DFT results

gas-phase dissociative ionization e⁻ + HfH(NMe2)3 → HfH(NMe2)2⁺ + NMe2 + 2 e⁻ by PBE0-D3(BJ)//ωB97X-D3(BJ) (remark: not checked against measurements) -> Eth (thermochemical, 0 K) 9.84 eV
the gas-phase dissociative electron attachment e⁻ + ZnEt(CF3) → ZnEt⁻ + CF3 by ωB97M-V//ωB97X-D3(BJ) (remark: not checked against measurements) -> Eth (thermochemical, 0 K) 2.46 eV
the gas-phase dissociative electron attachment e⁻ + Nb(vinyl)Cl4 → NbCl4⁻ + C2H3 by PBE0-D3(BJ)//ωB97X-D3(BJ) (remark: not checked against measurements) -> Eth (thermochemical, 0 K) -0.58 eV
the gas-phase ion-pair formation e⁻ + InMe(CF3) → In(CF3)⁺ + CH3⁻ + e⁻ by r²SCAN-D4//ωB97X-D3(BJ) (remark: not checked against measurements) -> Eth (thermochemical, 0 K) 8.99 eV
gas-phase dissociative ionization e⁻ + AlMe2Br → AlMeBr + CH3⁺ + 2 e⁻ by r²SCAN-D4//ωB97X-D3(BJ) (remark: not checked against measurements) -> Eth (thermochemical, 0 K) 13.38 eV
the gas-phase ion-pair formation e⁻ + Ta(allyl)Cl4 → TaCl4⁻ + allyl⁺ + e⁻ by PBE0-D3(BJ)//ωB97X-D3(BJ) (remark: not checked against measurements; a ground state's spin is unsure) -> Eth (thermochemical, 0 K) 8.24 eV
gas-phase dissociative ionization e⁻ + RhCp(CO)(NMe3) → RhCp(CO)⁺ + NMe3 + 2 e⁻ by PBE0-D3(BJ)//ωB97X-D3(BJ) (remark: not checked against measurements) -> Eth (thermochemical, 0 K) 8.17 eV
the gas-phase ion-pair formation e⁻ + Hf(OiPr)3 → Hf(OiPr)2⁺ + OiPr⁻ + e⁻ by r²SCAN-D4//ωB97X-D3(BJ) (remark: not checked against measurements) -> Eth (thermochemical, 0 K) 9.13 eV
the gas-phase dissociative electron attachment e⁻ + GeHCl → GeH + Cl⁻ by ωB97M-V//ωB97X-D3(BJ) (remark: not checked against measurements) -> Eth (thermochemical, 0 K) 0.45 eV
gas-phase dissociative electron attachment e⁻ + GaMe2(CF3) → GaMe2 + CF3⁻ by B2GP-PLYP-D3(BJ)//ωB97X-D3(BJ) (remark: not checked against measurements) -> Eth (thermochemical, 0 K) 1.60 eV
dissociative ionization of gaseous GeH3I into GeH2I + H⁺ + 2 e⁻ by electron impact by r²SCAN-D4//ωB97X-D3(BJ) (remark: not checked against measurements) -> Eth (thermochemical, 0 K) 16.91 eV
gas-phase electron-impact dissociative ionization AlH3(NH3) + e⁻ → NH3⁺ + AlH3 + 2e⁻ by B2GP-PLYP-D3(BJ)//ωB97X-D3(BJ) (remark: not checked against measurements) -> Eth (thermochemical, 0 K) 11.16 eV
TiF(NH3) + F⁻ channel of DEA to gaseous TiF2(NH3) by PBE0-D3(BJ)//ωB97X-D3(BJ) (remark: not checked against measurements; a ground state's spin is unsure) -> Eth (thermochemical, 0 K) 3.29 eV
H⁻ formation from gaseous SiH3(OAc) by electron-induced ion-pair dissociation, leaving SiH2(OAc)⁺ by r²SCAN-D4//ωB97X-D3(BJ) (remark: not checked against measurements) -> Eth (thermochemical, 0 K) 9.22 eV
gas-phase dissociative ionization e⁻ + TaCl2(OMe) → TaCl(OMe) + Cl⁺ + 2 e⁻ by ωB97M-V//ωB97X-D3(BJ) (remark: not checked against measurements; spin-contaminated; a ground state's spin is unsure) -> Eth (thermochemical, 0 K) 17.69 eV
the gas-phase dissociative electron attachment e⁻ + GeH3Ph → GeH3⁻ + Ph by r²SCAN-D4//ωB97X-D3(BJ) (remark: not checked against measurements) -> Eth (thermochemical, 0 K) 1.86 eV